Simulation summary

*C₂H₅ → *CH₃CH + *H over Ru(101̄5) by harmonic transition-state theory on r2SCAN+rVV10//rev-vdW-DF2 (remark: the same calculation in rev-vdW-DF2 missed its lab check on barriers) -> log10(k1/s⁻¹), forward step, T = 200 °C 9.1, log10(k1/s⁻¹), forward step, T = 300 °C 9.9, log10(k1/s⁻¹), forward step, T = 400 °C 10.5, log10 of the reverse rate coefficient in s⁻¹ per surface site at 300 °C, for unit coverages of the reacting species 6.4
reaction CH₂NH₂* → CH₂* + NH₂* on Si-terminated PtSi(011) (axes b < a < c) by harmonic transition-state theory on rev-vdW-DF2 (remark: this method missed its lab check on barriers) -> log10(k1/s⁻¹), forward step, T = 200 °C 6.5, log10(k1/s⁻¹), forward step, T = 300 °C 7.7, log10(k1/s⁻¹), forward step, T = 400 °C 8.6, log10 of the reverse rate coefficient in s⁻¹ per surface site at 300 °C, for unit coverages of the reacting species 2.2
C₂H₆(ads) → 2 CH₃(ads) on RuAl(100) with Al termination by harmonic transition-state theory on RPBE//rev-vdW-DF2 -> log10(k1/s⁻¹), forward step, T = 200 °C -11.7, log10(k1/s⁻¹), forward step, T = 300 °C -7.3, log10(k1/s⁻¹), forward step, T = 400 °C -4.2, log10 of the reverse rate coefficient in s⁻¹ per surface site at 300 °C, for unit coverages of the reacting species -10.0, reactive sticking coefficient at 300 °C (log10) -21.9
*CF₄ → *CF₃ + *F over Ir(211) by harmonic transition-state theory on optB88-vdW//rev-vdW-DF2 (remark: the same calculation in rev-vdW-DF2 missed its lab check on barriers; the barrier may be too low, as DFT didn't follow the whole path) -> log10(k1/s⁻¹), forward step, T = 200 °C -2.3, log10(k1/s⁻¹), forward step, T = 300 °C 0.5, log10(k1/s⁻¹), forward step, T = 400 °C 2.5, log10 of the reverse rate coefficient in s⁻¹ per surface site at 300 °C, for unit coverages of the reacting species -8.1, reactive sticking coefficient at 300 °C (log10) -12.0